First-principles data

When substitutional Ta on the Hf site next to substitutional Y on the Hf site in monoclinic hafnium dioxide (P21/c) (charge -1, spin 1/2, about C1 symmetry, nucleus: Hf with 7 O at 2.06 to 2.25 Å, 3.43 Å from the atom with the most spin) is calculated with DD-PBE0 on HSE06 geometries, the spin density integrated over the atom's Voronoi cell is 0.009 electrons.